{"compound": "BaTlAs", "space_group": "P3m1", "system": "(11-20) surface, 11.5 Å film", "method": "DFT-r2SCAN", "mean distance to the closest neighbouring atom [Å]": 2.989, "slab thickness between the outermost nuclei [Å]": 9.712, "minimum nearest-neighbour distance [Å]": 2.801}
{"compound": "Cu2NiAsS4", "space_group": "I-42m", "system": "(100) surface, 10.4 Å film", "method": "DFT-r2SCAN", "mean distance to the closest neighbouring atom [Å]": 2.211, "slab thickness between the outermost nuclei [Å]": 10.48, "minimum nearest-neighbour distance [Å]": 2.156}
{"compound": "SrHgPb", "space_group": "P6_3mc", "system": "(11-20) surface, 5.0 Å film", "method": "DFT-r2SCAN", "mean distance to the closest neighbouring atom [Å]": 3.050, "slab thickness between the outermost nuclei [Å]": 2.804, "minimum nearest-neighbour distance [Å]": 3.024}
{"compound": "PtAuAgZn", "space_group": "P4mm", "system": "(110) surface, 6.1 Å film", "method": "DFT-r2SCAN", "mean distance to the closest neighbouring atom [Å]": 2.646, "slab thickness between the outermost nuclei [Å]": 4.419, "minimum nearest-neighbour distance [Å]": 2.491}
{"compound": "Ba5SnS6", "space_group": "C2/m", "system": "(010) surface, 6.6 Å film", "method": "DFT-HSE06", "mean distance to the closest neighbouring atom [Å]": 3.038, "slab thickness between the outermost nuclei [Å]": 4.206, "minimum nearest-neighbour distance [Å]": 2.984}
{"compound": "NiAu2", "space_group": "I4/mmm", "system": "(110) surface, 6.0 Å film", "method": "DFT-PBEsol", "mean distance to the closest neighbouring atom [Å]": 2.584, "slab thickness between the outermost nuclei [Å]": 4.107, "minimum nearest-neighbour distance [Å]": 2.537}
{"compound": "BeTl2GeTe4", "space_group": "I-42m", "system": "(001) surface, 6.5 Å film", "method": "DFT-HSE06", "mean distance to the closest neighbouring atom [Å]": 2.752, "slab thickness between the outermost nuclei [Å]": 6.507, "minimum nearest-neighbour distance [Å]": 2.403}
{"compound": "Ti2Cu3Al", "space_group": "Cmmm", "system": "(010) surface, 12.7 Å film", "method": "DFT-r2SCAN", "mean distance to the closest neighbouring atom [Å]": 2.545, "slab thickness between the outermost nuclei [Å]": 10.80, "minimum nearest-neighbour distance [Å]": 2.466}
{"compound": "Ta4Mo3", "space_group": "R-3m", "system": "(0001) surface, 6.5 Å film", "method": "DFT-r2SCAN", "mean distance to the closest neighbouring atom [Å]": 2.662, "slab thickness between the outermost nuclei [Å]": 5.099, "minimum nearest-neighbour distance [Å]": 2.550}
{"compound": "RbNaTlBi", "space_group": "R3m", "system": "(11-20) surface, 5.3 Å film", "method": "DFT-r2SCAN", "mean distance to the closest neighbouring atom [Å]": 3.232, "slab thickness between the outermost nuclei [Å]": 3.445, "minimum nearest-neighbour distance [Å]": 3.063}
{"compound": "Mg2ZnO3", "space_group": "Ama2", "system": "(010) surface, 11.9 Å film", "method": "DFT-HSE06", "mean distance to the closest neighbouring atom [Å]": 1.911, "slab thickness between the outermost nuclei [Å]": 9.839, "minimum nearest-neighbour distance [Å]": 1.783}
{"compound": "V3W5", "space_group": "P4/mmm", "system": "(110) surface, 6.5 Å film", "method": "DFT-r2SCAN", "mean distance to the closest neighbouring atom [Å]": 2.630, "slab thickness between the outermost nuclei [Å]": 4.327, "minimum nearest-neighbour distance [Å]": 2.600}
{"compound": "Hf2RuPdBi2", "space_group": "I-42d", "system": "(010) surface, 9.0 Å film", "method": "DFT-PBEsol", "mean distance to the closest neighbouring atom [Å]": 2.657, "slab thickness between the outermost nuclei [Å]": 7.366, "minimum nearest-neighbour distance [Å]": 2.517}
{"compound": "MgTaNi2", "space_group": "P4/mmm", "system": "(110) surface, 6.5 Å film", "method": "DFT-r2SCAN", "mean distance to the closest neighbouring atom [Å]": 2.526, "slab thickness between the outermost nuclei [Å]": 4.337, "minimum nearest-neighbour distance [Å]": 2.391}
{"compound": "CaAuInGa", "space_group": "C2/m", "system": "(100) surface, 10.4 Å film", "method": "DFT-r2SCAN", "mean distance to the closest neighbouring atom [Å]": 2.789, "slab thickness between the outermost nuclei [Å]": 8.627, "minimum nearest-neighbour distance [Å]": 2.638}
{"compound": "Sc5ZrRh4", "space_group": "P4/mmm", "system": "(110) surface, 4.5 Å film", "method": "DFT-r2SCAN", "mean distance to the closest neighbouring atom [Å]": 2.643, "slab thickness between the outermost nuclei [Å]": 2.323, "minimum nearest-neighbour distance [Å]": 2.577}
{"compound": "TaZn8", "space_group": "I4/mmm", "system": "(100) surface, 8.2 Å film", "method": "DFT-r2SCAN", "mean distance to the closest neighbouring atom [Å]": 2.546, "slab thickness between the outermost nuclei [Å]": 7.039, "minimum nearest-neighbour distance [Å]": 2.476}
{"compound": "Ti5Ni3", "space_group": "P4/mmm", "system": "(110) surface, 10.5 Å film", "method": "DFT-r2SCAN", "mean distance to the closest neighbouring atom [Å]": 2.475, "slab thickness between the outermost nuclei [Å]": 8.765, "minimum nearest-neighbour distance [Å]": 2.401}
{"compound": "Ag5Al6", "space_group": "C2/m", "system": "(001) surface, 13.3 Å film", "method": "DFT-r2SCAN", "mean distance to the closest neighbouring atom [Å]": 2.777, "slab thickness between the outermost nuclei [Å]": 12.38, "minimum nearest-neighbour distance [Å]": 2.768}
{"compound": "Ag3Sn", "system": "(100)-oriented slab, about 9 Å thick ({11-20} on the underlying hexagonal axes), with Cu for the outermost Ag", "method": "DFT-PBEsol", "mean distance to the closest neighbouring atom [Å]": 2.624, "separation of the outermost nuclei along the surface normal [Å]": 7.487, "first-neighbor distance from a substitutional site to the film's host atoms [Å]": 2.490}
{"compound": "Au3In4Sb2", "space_group": "Immm", "system": "(010) surface, 9.4 Å film", "method": "DFT-r2SCAN", "mean distance to the closest neighbouring atom [Å]": 2.798, "slab thickness between the outermost nuclei [Å]": 8.115, "minimum nearest-neighbour distance [Å]": 2.744}
{"compound": "ordered Ta0.5Nb0.5P", "space_group": "Pc", "system": "(010) surface, 4.7 Å film", "method": "DFT-r2SCAN", "mean distance to the closest neighbouring atom [Å]": 2.487, "slab thickness between the outermost nuclei [Å]": 3.828, "minimum nearest-neighbour distance [Å]": 2.435}
{"compound": "MgCd2O3", "space_group": "Cc", "system": "(010) surface, 10.4 Å film", "method": "DFT-HSE06", "mean distance to the closest neighbouring atom [Å]": 2.001, "slab thickness between the outermost nuclei [Å]": 8.842, "minimum nearest-neighbour distance [Å]": 1.871}
{"compound": "Ag2Al", "space_group": "P4/nmm", "system": "(110) surface, 8.1 Å film", "method": "DFT-r2SCAN", "mean distance to the closest neighbouring atom [Å]": 2.806, "slab thickness between the outermost nuclei [Å]": 6.136, "minimum nearest-neighbour distance [Å]": 2.781}
{"compound": "Rh3BSn", "space_group": "P4/mbm", "system": "(100) surface, 11.4 Å film", "method": "DFT-r2SCAN", "mean distance to the closest neighbouring atom [Å]": 2.161, "slab thickness between the outermost nuclei [Å]": 10.43, "minimum nearest-neighbour distance [Å]": 1.920}
{"compound": "PdNiSn", "system": "(010)-oriented slab, about 9 Å thick (on the ordered crystal's own axes), with Ag for the outermost Pd", "method": "DFT-PBEsol", "mean distance to the closest neighbouring atom [Å]": 2.575, "separation of the outermost nuclei along the surface normal [Å]": 7.907, "first-neighbor distance from a substitutional site to the film's host atoms [Å]": 2.720}
{"compound": "Pt3Ag2", "space_group": "P-3m1", "system": "(10-11) surface, 9.4 Å film", "method": "DFT-r2SCAN", "mean distance to the closest neighbouring atom [Å]": 2.706, "slab thickness between the outermost nuclei [Å]": 9.426, "minimum nearest-neighbour distance [Å]": 2.644}
{"compound": "Y2RhSi2", "system": "(100)-oriented slab, about 13 Å thick (on the ordered crystal's own axes), with Sc for the outermost Y", "method": "DFT-PBEsol", "mean distance to the closest neighbouring atom [Å]": 2.624, "separation of the outermost nuclei along the surface normal [Å]": 11.76, "first-neighbor distance from a substitutional site to the film's host atoms [Å]": 2.786}
{"compound": "Fe2Ge", "system": "(10-10) film, about 11 Å thick, with Co for the outermost Fe", "method": "DFT-PBEsol", "mean distance to the closest neighbouring atom [Å]": 2.396, "separation of the outermost nuclei along the surface normal [Å]": 9.963, "first-neighbor distance from a substitutional site to the film's host atoms [Å]": 2.348}
{"compound": "Sc3TiIr4", "space_group": "P4/mmm", "system": "(110) surface, 4.4 Å film", "method": "DFT-r2SCAN", "mean distance to the closest neighbouring atom [Å]": 2.628, "slab thickness between the outermost nuclei [Å]": 2.370, "minimum nearest-neighbour distance [Å]": 2.504}
{"compound": "CoPt2Ni3", "space_group": "P-3m1", "system": "(10-10) surface, 9.1 Å film", "method": "DFT-r2SCAN", "mean distance to the closest neighbouring atom [Å]": 2.473, "slab thickness between the outermost nuclei [Å]": 8.470, "minimum nearest-neighbour distance [Å]": 2.378}
{"compound": "Mg2ZnN2", "space_group": "I4/mmm", "system": "(100) surface, 7.8 Å film", "method": "DFT-r2SCAN", "mean distance to the closest neighbouring atom [Å]": 1.910, "slab thickness between the outermost nuclei [Å]": 6.795, "minimum nearest-neighbour distance [Å]": 1.810}